First-principles data

Ni9Ge2As (No. 123) by r2SCAN → As 4s orbital occupancy per atom 1.7, centre of gravity of the occupied As 4s states with respect to the Fermi energy -12.86 eV, As 4p orbital occupancy per atom 3.7, centre of gravity of the occupied As 4p states with respect to the Fermi energy -6.00 eV
Mg2InGa8 (P4/mmm) by r2SCAN → Ga 4p orbital occupancy per atom 2.1, centre of gravity of the occupied Ga 4p states with respect to the Fermi energy -3.87 eV
Gd5Ge3C (No. 193) by r2SCAN → Gd 5d orbital occupancy per atom 2.0, Gd 4f orbital occupancy per atom 7.0, centre of gravity of the occupied Gd 4f states with respect to the Fermi energy -4.86 eV, Ge 4s orbital occupancy per atom 1.4, centre of gravity of the occupied Ge 4s states with respect to the Fermi energy -7.85 eV, Ge 4p orbital occupancy per atom 3.1
Ag2CuSiS4 (No. 82) by r2SCAN → Ag 4d orbital occupancy per atom 9.8, centre of gravity of the occupied Ag 4d states with respect to the Fermi energy -3.37 eV, Cu 3d orbital occupancy per atom 9.6, centre of gravity of the occupied Cu 3d states with respect to the Fermi energy -2.06 eV, Si 3p orbital occupancy per atom 2.2, S 3p orbital occupancy per atom 4.8
Hf5CuSn3 (P63/mcm) by r2SCAN → Hf 5d orbital occupancy per atom 3.2, centre of gravity of the occupied Hf 5d states with respect to the Fermi energy -1.95 eV, Cu 3d orbital occupancy per atom 9.6, centre of gravity of the occupied Cu 3d states with respect to the Fermi energy -3.50 eV, Sn 5s orbital occupancy per atom 1.3, centre of gravity of the occupied Sn 5s states with respect to the Fermi energy -8.07 eV
Tl5Ti2Cl12 (No. 5) by r²SCAN+U+rVV10 → Tl 6s orbital occupancy per atom 1.9, barycentre of the filled part of the Tl 6s band referenced to the valence band edge Ev -3.57 eV, Tl 6p orbital occupancy per atom 0.8, Ti 3d orbital occupancy per atom 2.4, Cl 3p orbital occupancy per atom 5.4, barycentre of the filled part of the Cl 3p band referenced to the valence band edge Ev -2.95 eV
Mn2SiF8 (C2/m) by r²SCAN+U → Mn 3d orbital occupancy per atom 5.1, barycentre of the filled part of the Mn 3d band referenced to the valence band edge Ev -1.54 eV, Si 3p orbital occupancy per atom 0.6, barycentre of the filled part of the Si 3p band referenced to the valence band edge Ev -6.98 eV, F 2p orbital occupancy per atom 5.7, barycentre of the filled part of the F 2p band referenced to the valence band edge Ev -4.35 eV
FeNi2 (C2/m) by r2SCAN → Fe 3d orbital occupancy per atom 6.6, centre of gravity of the occupied Fe 3d states with respect to the Fermi energy -3.57 eV, Ni 3d orbital occupancy per atom 8.8, centre of gravity of the occupied Ni 3d states with respect to the Fermi energy -2.47 eV
ordered Ag2Ga0.5Al0.5 (No. 2) by r2SCAN → Al 3p orbital occupancy per atom 2.5, centre of gravity of the occupied Al 3p states with respect to the Fermi energy -3.91 eV
Cs3CaGe2Br9 (No. 164) by r²SCAN+rVV10 → Cs 5p orbital occupancy per atom 6.0, barycentre of the filled part of the Cs 5p band referenced to the valence band edge Ev -7.79 eV, Ge 4s orbital occupancy per atom 1.9, barycentre of the filled part of the Ge 4s band referenced to the valence band edge Ev -6.47 eV, Ge 4p orbital occupancy per atom 1.7, Br 4p orbital occupancy per atom 5.6
Cs2Cu(SeO4)2 (No. 2) by r²SCAN+U → Cs 5p orbital occupancy per atom 6.0, barycentre of the filled part of the Cs 5p band referenced to the valence band edge Ev -5.87 eV, Cu 3d orbital occupancy per atom 9.2, barycentre of the filled part of the Cu 3d band referenced to the valence band edge Ev -3.24 eV, Se 4p orbital occupancy per atom 1.4, barycentre of the filled part of the Se 4p band referenced to the valence band edge Ev -5.36 eV
CrP2O7 (C2/c) by r²SCAN+U → Cr 3d orbital occupancy per atom 3.9, barycentre of the filled part of the Cr 3d band referenced to the valence band edge Ev -3.16 eV, P 3p orbital occupancy per atom 1.1, barycentre of the filled part of the P 3p band referenced to the valence band edge Ev -5.73 eV, O 2p orbital occupancy per atom 4.9, barycentre of the filled part of the O 2p band referenced to the valence band edge Ev -3.35 eV
SrAuScS3 (No. 11) by r2SCAN → Au 5d orbital occupancy per atom 9.5, centre of gravity of the occupied Au 5d states with respect to the Fermi energy -5.05 eV, Sc 3d orbital occupancy per atom 1.6, S 3p orbital occupancy per atom 5.0, centre of gravity of the occupied S 3p states with respect to the Fermi energy -3.58 eV
TiNbS4 (No. 10) by r²SCAN+rVV10 → Ti 3d orbital occupancy per atom 2.7, centre of gravity of the occupied Ti 3d states with respect to the Fermi energy -3.49 eV, Nb 4d orbital occupancy per atom 3.9, S 3p orbital occupancy per atom 4.5, centre of gravity of the occupied S 3p states with respect to the Fermi energy -3.50 eV
C13H9BrOS (No. 4) by r²SCAN+rVV10 → S 3p orbital occupancy per atom 3.7, barycentre of the filled part of the S 3p band referenced to the valence band edge Ev -3.52 eV, Br 4p orbital occupancy per atom 5.0, barycentre of the filled part of the Br 4p band referenced to the valence band edge Ev -2.47 eV
Fe8Co2Si (No. 12) by r2SCAN → Fe 3d orbital occupancy per atom 6.8, centre of gravity of the occupied Fe 3d states with respect to the Fermi energy -2.64 eV, Co 3d orbital occupancy per atom 7.7, centre of gravity of the occupied Co 3d states with respect to the Fermi energy -2.91 eV, Si 3p orbital occupancy per atom 3.2, centre of gravity of the occupied Si 3p states with respect to the Fermi energy -4.71 eV
ordered NiGe0.75Si0.25 (No. 6) by r2SCAN → Si 3p orbital occupancy per atom 2.8, centre of gravity of the occupied Si 3p states with respect to the Fermi energy -4.40 eV
cubic terbium(III) hydride by r2SCAN → Tb 5d orbital occupancy per atom 2.0, centre of gravity of the occupied Tb 5d states with respect to the Fermi energy -5.68 eV, H 1s orbital occupancy per atom 1.1, centre of gravity of the occupied H 1s states with respect to the Fermi energy -5.79 eV
Mn4Co8Ga3Si (No. 166) by r2SCAN → Mn 3d orbital occupancy per atom 5.7, centre of gravity of the occupied Mn 3d states with respect to the Fermi energy -2.23 eV, Co 3d orbital occupancy per atom 8.0, centre of gravity of the occupied Co 3d states with respect to the Fermi energy -1.75 eV, Ga 4s orbital occupancy per atom 1.2, centre of gravity of the occupied Ga 4s states with respect to the Fermi energy -7.56 eV
CdIn2I2Cl2 (No. 12) by r²SCAN+rVV10 → Cd 4d orbital occupancy per atom 10, barycentre of the filled part of the Cd 4d band referenced to the valence band edge Ev -8.14 eV, In 5s orbital occupancy per atom 1.9, barycentre of the filled part of the In 5s band referenced to the valence band edge Ev -2.35 eV, In 5p orbital occupancy per atom 0.9, I 5p orbital occupancy per atom 5.4
CaPbGeBr6 (No. 163) by r²SCAN+rVV10 → Pb 6s orbital occupancy per atom 2.0, barycentre of the filled part of the Pb 6s band referenced to the valence band edge Ev -7.24 eV, Pb 6p orbital occupancy per atom 1.3, Ge 4s orbital occupancy per atom 2.0, barycentre of the filled part of the Ge 4s band referenced to the valence band edge Ev -6.35 eV, Ge 4p orbital occupancy per atom 1.6
Gd3SbO3 (No. 12) by r2SCAN → Gd 5d orbital occupancy per atom 1.4, barycentre of the filled part of the Gd 5d band referenced to the valence band edge Ev -4.77 eV, Gd 4f orbital occupancy per atom 7.1, barycentre of the filled part of the Gd 4f band referenced to the valence band edge Ev -5.64 eV, Sb 5s orbital occupancy per atom 1.5, barycentre of the filled part of the Sb 5s band referenced to the valence band edge Ev -9.24 eV
MnInCrO4 (Imma) by r²SCAN+U → Cr 3d orbital occupancy per atom 4.1, barycentre of the filled part of the Cr 3d band referenced to the valence band edge Ev -2.03 eV, O 2p orbital occupancy per atom 5.0, barycentre of the filled part of the O 2p band referenced to the valence band edge Ev -3.23 eV
Sc3MgPt2 (No. 26) by r2SCAN → Sc 3d orbital occupancy per atom 1.9, centre of gravity of the occupied Sc 3d states with respect to the Fermi energy -2.04 eV, Pt 5d orbital occupancy per atom 9.0, centre of gravity of the occupied Pt 5d states with respect to the Fermi energy -3.69 eV
Li3CaMnN3 (No. 148) by r2SCAN → Mn 3d orbital occupancy per atom 5.2, barycentre of the filled part of the Mn 3d band referenced to the valence band edge Ev -3.22 eV, N 2p orbital occupancy per atom 4.6, barycentre of the filled part of the N 2p band referenced to the valence band edge Ev -2.86 eV
Cs2H2Cl3F (No. 42) by r²SCAN+rVV10 → F 2p orbital occupancy per atom 5.6, barycentre of the filled part of the F 2p band referenced to the valence band edge Ev -4.10 eV
Ca4IrCu (C2/c) by r2SCAN → Ir 5d orbital occupancy per atom 8.8, centre of gravity of the occupied Ir 5d states with respect to the Fermi energy -2.06 eV, Cu 3d orbital occupancy per atom 9.9, centre of gravity of the occupied Cu 3d states with respect to the Fermi energy -2.82 eV
LaCu4Zn (No. 216) by r2SCAN → Zn 3d orbital occupancy per atom 10, centre of gravity of the occupied Zn 3d states with respect to the Fermi energy -7.40 eV
dimagnesium silicate (No. 36) by r2SCAN → Si 3p orbital occupancy per atom 0.9, barycentre of the filled part of the Si 3p band referenced to the valence band edge Ev -4.95 eV, O 2p orbital occupancy per atom 5.3, barycentre of the filled part of the O 2p band referenced to the valence band edge Ev -2.75 eV
Ag6Zn5Ga (No. 65) by r2SCAN → Ag 4d orbital occupancy per atom 9.8, centre of gravity of the occupied Ag 4d states with respect to the Fermi energy -5.51 eV, Zn 3d orbital occupancy per atom 10, centre of gravity of the occupied Zn 3d states with respect to the Fermi energy -7.92 eV, Ga 4s orbital occupancy per atom 1.5, centre of gravity of the occupied Ga 4s states with respect to the Fermi energy -6.81 eV
Ba2ScWO6 (No. 12) by r²SCAN+U → O 2p orbital occupancy per atom 5.0, barycentre of the filled part of the O 2p band referenced to the valence band edge Ev -4.24 eV
NiP3O9 (No. 57) by r²SCAN+U → Ni 3d orbital occupancy per atom 8.0, barycentre of the filled part of the Ni 3d band referenced to the valence band edge Ev -3.17 eV, P 3p orbital occupancy per atom 1.1, barycentre of the filled part of the P 3p band referenced to the valence band edge Ev -6.05 eV, O 2p orbital occupancy per atom 5.0, barycentre of the filled part of the O 2p band referenced to the valence band edge Ev -3.29 eV